Crystal	Symmetry	Case	Functional	Remark	Result
Zr3Pt4Sb4	I-42m	neutral Zr vacancy (site 2 of 2), 33-atom cell	EV93	-	calculated widest gap near the Fermi level 0.731 eV; calculated gap between filled and empty levels 0.000 eV
Ir2Co(001) surface	C2/m	slab thickness = 12.0 Å	r2SCAN+rVV10	-	work function 5.3 eV
InSb5Te9	P1	neutral Sb self-interstitial, 30 atoms/cell	r2SCAN+D3(BJ)	-	largest shift of a host atom 0.367 Å
PtAu7	Fm-3m	neutral Au-on-Pt antisite defect, 32 atoms/cell	r²SCAN	-	mean outward shift of the defect site's first shell of neighbours 0.018 Å; largest shift of a host atom 0.018 Å
Fe3PtPdNi3	P4mm	-	r²SCAN	-	density of states within about 0.4 eV of the Fermi level 0.729 states/eV per atom; spin polarisation near the Fermi level -61.93 %; largest spin moment on one atom 3.263 μB
MgNiIn5	P4/mmm	Mg-site Ca, 1 out of 4	r2SCAN+SOC	-	substitution energy -1.6 eV
CaZn2AlSi(100) surface	I-4m2	slab thickness = 8.0 Å	rev-vdW-DF2	doubtful	density of states within about 0.2 eV of the Fermi level 0.373 states/eV per atom
pyrochlore lutetium stannate	-	Lu-site Ti, 1 out of 8	PBEsol	doubtful: the moment doesn't fit the electron count, so bands are partly filled on this k-mesh	net spin moment of the cell 0.889 μB; largest spin moment on one atom 0.639 μB
CsRbH2Br2Cl2	C2	-	PET-OMat-S (machine-learned potential)	-	bulk modulus 9 GPa
SrY4Se5(110) surface	C2/m	slab thickness = 7.7 Å	r²SCAN	-	density of states within about 0.2 eV of the Fermi level 0.569 states/eV per atom
Ba4Sn2Bi5	P-1	-	BLYP	-	density of states within about 0.4 eV of the Fermi level 0.476 states/eV per atom
Pd20Te7	R-3	Pd-site Pt (site 3 of 4), 1 out of 20	r2SCAN+rVV10	-	density of states within about 0.4 eV of the Fermi level 0.431 states/eV per atom
molybdenum diarsenide	C2/m	-	r2SCAN+rVV10	-	density of states within about 0.4 eV of the Fermi level 0.355 states/eV per atom
strontium molybdate(VI)	Cmcm	(100)-oriented surface, slab thickness = 11.4 Å	r²SCAN	-	surface energy 0.3 J/m2
RuSn	Cmmm	-	PBEsol	-	volume 19 Å³/atom
HfZrAg(110) surface	P4/mmm	slab thickness = 9.0 Å	vdW-DF-cx	-	density of states within about 0.2 eV of the Fermi level 1.306 states/eV per atom